r2SCAN meta-GGA gives the 119Sn Mössbauer spectrum of V₁₂Sn₃P (vanadium tin phosphide) (Pmmm) a mean isomer shift against CaSnO3 or SnO2 of 1.44 mm/s.
r2SCAN meta-GGA predicts that the 119Sn Mössbauer spectrum of Sr-Mg-Ir-Sn compound Sr₂MgIr₄Sn₃ (P4̄m2) has a mean isomer shift against CaSnO3 or SnO2 of 1.54 mm/s.
r2SCAN meta-GGA gives the 119Sn Mössbauer spectrum of Sr-Sc-Pt-Sn compound Sr₂ScPt₄Sn₃ (P4̄m2) a mean isomer shift against CaSnO3 or SnO2 of 1.61 mm/s.
r2SCAN meta-GGA predicts that the 119Sn Mössbauer spectrum of Ba-Ni-Sn compound BaNiSn₂ (Cmmm) has a mean isomer shift against CaSnO3 or SnO2 of 1.99 mm/s.
r2SCAN meta-GGA predicts that the 119Sn Mössbauer spectrum of Sc3CuSn3 (C2/m) has a mean isomer shift against CaSnO3 or SnO2 of 1.81 mm/s.
r2SCAN meta-GGA gives the 119Sn Mössbauer spectrum of Sr2Pt4Sn3Ge (P-4m2) a mean isomer shift against CaSnO3 or SnO2 of 1.69 mm/s.
r2SCAN meta-GGA predicts that the 119Sn Mössbauer spectrum of La2PdSn4 (Amm2) has a mean isomer shift against CaSnO3 or SnO2 of 2.04 mm/s.
r2SCAN meta-GGA gives the 119Sn Mössbauer spectrum of Ir-Sn compound Ir₂Sn₃ (C2/c) a mean isomer shift against CaSnO3 or SnO2 of 1.90 mm/s.
r2SCAN meta-GGA predicts that the 119Sn Mössbauer spectrum of Ho-Mn-Sn compound HoMn₆Sn₆ (P6/mmm) has a mean isomer shift against CaSnO3 or SnO2 of 1.90 mm/s.
r2SCAN meta-GGA gives the 119Sn Mössbauer spectrum of Mn-Pd-Sn compound MnPd₁₅Sn₄ (P4/mmm) a mean isomer shift against CaSnO3 or SnO2 of 1.69 mm/s.
r2SCAN+rVV10 gives the 119Sn Mössbauer spectrum of PbSn₃Se₄ (lead tin selenide) (Cmmm) a mean isomer shift against CaSnO3 or SnO2 of 3.72 mm/s.
r2SCAN meta-GGA predicts that the 119Sn Mössbauer spectrum of Sc-Mg-Sn compound ScMg₂Sn₂ (Cmcm) has a mean isomer shift against CaSnO3 or SnO2 of 2.15 mm/s.
r2SCAN meta-GGA gives the 119Sn Mössbauer spectrum of Pt-Sn compound Pt₂Sn₃ (P6₃/mmc) a mean isomer shift against CaSnO3 or SnO2 of 1.92 mm/s.
r2SCAN meta-GGA gives the 119Sn Mössbauer spectrum of Pr5Sn4 (Pnma) a mean isomer shift against CaSnO3 or SnO2 of 1.90 mm/s.
r2SCAN meta-GGA gives the 119Sn Mössbauer spectrum of La-Rh-Sn compound LaRh₆Sn₄ (P6̄m2) a mean isomer shift against CaSnO3 or SnO2 of 1.60 mm/s.
r2SCAN meta-GGA gives the 119Sn Mössbauer spectrum of In3Ga4Sn4 (Amm2) a mean isomer shift against CaSnO3 or SnO2 of 2.77 mm/s.
r2SCAN meta-GGA predicts that the 119Sn Mössbauer spectrum of Sr-Ag-Sn compound Sr₂AgSn₃ (Pmm2) has a mean isomer shift against CaSnO3 or SnO2 of 1.96 mm/s.
r2SCAN meta-GGA gives the 119Sn Mössbauer spectrum of La-Ag-Sn compound La₂AgSn₃ (Fmmm) a mean isomer shift against CaSnO3 or SnO2 of 1.81 mm/s.
r2SCAN meta-GGA predicts that the 119Sn Mössbauer spectrum of Ba-Pd-Sn compound Ba₃PdSn₃ (C2/m) has a mean isomer shift against CaSnO3 or SnO2 of 2.01 mm/s.
r2SCAN meta-GGA predicts that the 119Sn Mössbauer spectrum of Fe-Sn compound FeSn₂ (Fddd) has a mean isomer shift against CaSnO3 or SnO2 of 2.27 mm/s.
r2SCAN meta-GGA gives the 119Sn Mössbauer spectrum of In-Sn-Bi compound In₁₅Sn₄Bi (P4/mmm) a mean isomer shift against CaSnO3 or SnO2 of 2.83 mm/s.
r2SCAN meta-GGA gives the 119Sn Mössbauer spectrum of Sr-In-Sn compound Sr₃In₂Sn₉ (Immm) a mean isomer shift against CaSnO3 or SnO2 of 2.58 mm/s.
r2SCAN meta-GGA gives the 119Sn Mössbauer spectrum of Rh-Cu-Sn compound Rh₂CuSn₂ (Pmma) a mean isomer shift against CaSnO3 or SnO2 of 1.66 mm/s.
r2SCAN+rVV10 gives the 119Sn Mössbauer spectrum of Sn₂SbAs (R3m) a mean isomer shift against CaSnO3 or SnO2 of 2.60 mm/s.
r2SCAN meta-GGA predicts that the 119Sn Mössbauer spectrum of Ca-Ru-Sn compound Ca₂RuSn₂ (C2/m) has a mean isomer shift against CaSnO3 or SnO2 of 1.87 mm/s.
r2SCAN+rVV10 gives the 119Sn Mössbauer spectrum of Ba-Sn-Bi compound BaSn₂Bi (Cm) a mean isomer shift against CaSnO3 or SnO2 of 2.52 mm/s.
r2SCAN meta-GGA gives the 119Sn Mössbauer spectrum of Sr-Mn-Pd-Sn compound Sr₂MnPd₃Sn₄ (P4̄m2) a mean isomer shift against CaSnO3 or SnO2 of 1.85 mm/s.
r2SCAN meta-GGA predicts that the 119Sn Mössbauer spectrum of Y-Cu-Sn compound Y₃Cu₂Sn₄ (C2/m) has a mean isomer shift against CaSnO3 or SnO2 of 1.85 mm/s.
r2SCAN meta-GGA predicts that the 119Sn Mössbauer spectrum of Ba-Pt-Ag-Sn compound BaPtAgSn₂ (P4/nmm) has a mean isomer shift against CaSnO3 or SnO2 of 1.90 mm/s.
r2SCAN meta-GGA predicts that the 119Sn Mössbauer spectrum of Ba-Zn-In-Sn compound Ba₂Zn₄InSn₃ (P4̄m2) has a mean isomer shift against CaSnO3 or SnO2 of 1.95 mm/s.
r2SCAN meta-GGA gives the 119Sn Mössbauer spectrum of Pd-Ag-Sn compound Pd₁₅AgSn₄ (P4/mmm) a mean isomer shift against CaSnO3 or SnO2 of 1.65 mm/s.
r2SCAN+rVV10 predicts that the 119Sn Mössbauer spectrum of Sn4Se3S (Pm) has a mean isomer shift against CaSnO3 or SnO2 of 3.28 mm/s.